{"compound": "Cu6FeGeS8", "space_group": "F-43m", "system": "at p = 20 GPa", "method": "LDA", "remark": "doubtful", "max. atomic spin moment m_s [Bohr magnetons]": 0.000}
{"compound": "La2AlNiO6", "space_group": "P4/mmm", "method": "HSE06", "remark": "doubtful", "max. atomic spin moment m_s [Bohr magnetons]": 0.267}